Simulation summary

rhombohedral perovskite potassium niobium oxide, -2.25% biaxial strain in the (0001) plane; GGA-PBEsol; mean electron effective mass: 0.56 electron masses
Ta2RuAg (space group I4/mmm); BLYP; formation energy: 0.09 eV per atom
PtIn2 (space group Fm-3m); GGA-PBE; density of states within about 0.2 eV of the Fermi level: 0.396 states/eV per atom; mean Fermi velocity: 10.99 10⁵ m/s
SrLiP (space group #194); GGA-PBEsol; elastic constant C33: 73.47 GPa; elastic constant C44: 40.72 GPa; Poisson's ratio (Hill average): 0.178; longitudinal speed of sound in a polycrystal: 5.579 km/s; transverse speed of sound in a polycrystal: 3.491 km/s; elastic Debye temperature: 411.3 K
Be (beryllium) (space group #194), at 4.5 GPa; r2SCAN+D4; density of states within about 0.2 eV of the Fermi level: 0.054 states/eV per atom
TiTaC (space group #160); MACE-MPA-0 (machine-learned potential) (remark: without LO-TO splitting); highest zone-center phonon frequency: 551 cm⁻¹
antiperovskite Ni₃InN, on the lattice of Ni3CdN; PBE+rVV10L; density of states within about 0.2 eV of the Fermi level: 0.370 states/eV per atom; largest spin moment on one atom: 0.000 μB
hexagonal close-packed titanium, -1.6% biaxial strain in the (0001) plane; GGA-PBEsol; strain normal to the (0001) plane: 1.429 %